Simulation summary

## CaLaPTe (space group No. 160)
DFT-r2SCAN results
E_f: -1.82 eV atom⁻¹

## TaC (space group No. 194), relaxed from the NiAs structure type
DFT-r2SCAN results
E_f: -0.38 eV atom⁻¹
experiment: TaC (Fm-3m): formation enthalpy -146.4 kJ/mol (single crystal, 298 K)

## Ti6NbWFe4 (space group No. 139)
DFT-r2SCAN results
E_f: -0.11 eV atom⁻¹

## C18H12N2Se2 (space group P-1)
HSE06+D3(BJ) results
remark: doubtful: it relaxed to a cell whose proportions differ from the given one's by over 8%
E_f: 0.05 eV atom⁻¹

## Fe8Al (space group No. 139)
optB88-vdW results
remark: doubtful: it includes the strain energy of another functional's geometry
E_f: -0.08 eV atom⁻¹

## B2Al4P3Sb3 (space group No. 115)
DFT (LDA) results
remark: doubtful: it includes the strain energy of another functional's geometry
E_f: 0.02 eV atom⁻¹

## Sr2Mg2ZnCu3Si4 (space group No. 8)
DFT-HSE06 results
E_f: -0.25 eV atom⁻¹

## Au2ScAsSe4 (space group I-4)
DFT-r2SCAN results
E_f: -0.40 eV atom⁻¹

## Hg7Al (space group Fm-3m)
DFT-HSE06 results
E_f: 0.10 eV atom⁻¹

## TaZrTi2O8 (space group No. 89)
DFT-r2SCAN results
E_f: -3.30 eV atom⁻¹

## LaBiH2I4 (space group No. 12)
rVV10 results
E_f: -0.96 eV atom⁻¹

## CuHgTlTe3 (space group No. 8)
r2SCAN+SOC results
remark: doubtful: it includes the strain energy of another functional's geometry
E_f: -0.19 eV atom⁻¹

## Pd2Se3 (space group No. 166)
PET-OMat-S (machine-learned potential) results
remark: doubtful: it includes the strain energy of another functional's geometry
E_f: -0.25 eV atom⁻¹

## K2SnHfSe4 (space group No. 2)
BEEF-vdW results
remark: doubtful: it includes the strain energy of another functional's geometry
E_f: -0.98 eV atom⁻¹

## CsAgSe (space group No. 63)
DFT-HSE06 results
E_f: -0.82 eV atom⁻¹

## Ti5Ir (space group No. 123)
vdW-DF3-opt2 results
remark: doubtful: it includes the strain energy of another functional's geometry
E_f: -0.32 eV atom⁻¹

## Ca3Cd2AsP3 (space group No. 8)
DFT-r2SCAN results
E_f: -0.92 eV atom⁻¹

## Rb2Mn2Nb4O13 (space group No. 12)
PBE+U results
E_f: -2.79 eV atom⁻¹

## LaRu12B6 (space group No. 166)
DFT-PBEsol results
E_f: -0.25 eV atom⁻¹

## GeS2 (space group Pa-3)
DFT (LDA) results
remark: doubtful: it includes the strain energy of another functional's geometry
E_f: -0.12 eV atom⁻¹
experiment: GeS2 (phase not stated): formation enthalpy -125.4 kJ/mol (298 K)

## SrPd2In (space group P63/mmc)
DFT-r2SCAN results
E_f: -0.69 eV atom⁻¹

## Pd2Sn3 (space group No. 194)
rMS-RPBEl results
E_f: -0.50 eV atom⁻¹

## Pb4Hg2SeTe5 (space group No. 8)
LAK results
remark: doubtful: it includes the strain energy of another functional's geometry
E_f: -0.27 eV atom⁻¹

## Ba3Ge2Si2 (space group No. 71)
DFT-PBEsol results
E_f: -0.54 eV atom⁻¹